With r2SCAN+rVV10, we obtain for a neutral vacancy on the Ca sublattice (VCa) in Ca3Al3Si2TaO14 (space group P321, no. 150) (46-atom cell, μi = μi(pure element)) (remark: doubtful: the cell isn't fully relaxed) a defect formation energy of 11.5 eV.
Calculations on Tl4InI5 (space group Immm) with PET-OMAD-S (machine-learned potential) yield a volume of 40 Å^3/atom.
Calculations on a neutral Cs vacancy in Cs2NaTlF6 (space group Fm-3m) (40-atom cell, from the pure elements) with r2SCAN+D3(BJ)-ATM yield a defect formation energy of 7.5 eV.
With TPSS, we obtain for a neutral vacancy on the Si sublattice (VSi) (next to 4 Si) in GeSi2 (space group Pmna, no. 53) (Si-rich environment, 24 atoms per supercell) (remark: doubtful: it includes the strain energy of another functional's geometry) a defect formation energy of 2.9 eV.
With r²SCAN, we obtain for a (110) slab of ordered ZnSe0.5Te0.5 (space group I-42d, no. 122) (18.6 Å slab) a CBM depth below vacuum of 3.6 eV.
With rSCAN, we obtain for an ultrathin sheet of PbSnTe2 (space group Amm2, no. 38) (1-layer-thick film) (remark: doubtful) an IP of 4.2 eV.
Calculations on HfNAt (space group Pmmn, no. 59) with rVV10 yield a theoretical Eg of 1.1 eV.
Calculations on a neutral interstitial H atom (H_i) in CsCdN3O6 (space group R3, no. 146) (supercell size: 33 atoms) with r²SCAN yield a total magnetization of the cell of 1 Bohr magnetons and a largest single-site spin moment (m_max) of 0.373 Bohr magnetons.